crystal & symmetry & case & functional & remark & result \\
\hline
Ag2 Cd1 Ge1 S4 & I-42m & +2% uniaxial strain along [100] & PET-OMat-S (machine-learned potential) & without LO-TO splitting & ω_max(Γ) 342 1/cm \\
Al4 Co3 Pt1 & P4/mmm & - & HSE & - & DOS within ~0.2 eV of EF 0.141 states/eV per atom; G_VRH 125.0 GPa; aggregate Young's modulus Y (VRH) 311.2 GPa; elastic stiffness c11 407.4 GPa; elastic stiffness c12 79.85 GPa; elastic stiffness c13 133.5 GPa \\
Ag1 Al4 Mg1 & C2/m & +2.4% biaxial strain in the (001) plane & HSE & - & calculated band gap Eg 0.00 eV \\
Rh1 Ru3 Sn8 & P422 & +2% biaxial strain in the (100) plane, other dimensions held & AM05 & - & DOS within ~0.4 eV of EF 0.599 states/eV per atom \\
Br2 Cl1 Nb1 O1 & C2 & -1.6% uniaxial strain along [100] & rVV10 & without LO-TO splitting & ω_max(Γ) 599 1/cm \\
Ge1 W1 & P4/nmm & - & GW (G₀W₀@PBEsol) & - & calculated band gap Eg 0.00 eV \\
Ba2 O1 & P4/nmm & - & PBEsol+D3(BJ) & - & mean atomic volume 36.6 A^3/atom \\
ordered Cd0.4Hg0.4Zn0.2Se & R3m & +1.2% biaxial strain in the (10-10) plane & Stillinger-Weber (force field) & without LO-TO splitting & ω_max(Γ) 305 1/cm \\